Calculated properties

r2SCAN meta-GGA predicts that Ba1 H6 N2 Se12 Sr3 (P-6) (remark: doubtful: the cell and its end members may not have kept one structure) has an energy of mixing from Ba2H3NSe6 and Sr2H3NSe6 in the P-62m structure of 2.089 meV/atom.